palladium at the Σ13 (431)[-111] symmetric tilt boundary of face-centered cubic Cu, Cu substitutional site, 1.3 Å off the boundary plane, 1 solute/0.98 nm²
functional: r2SCAN
remark: this method missed its lab check
energy change on moving the solute from a substitutional site in bulk Cu to the segregation site: -0.10 eV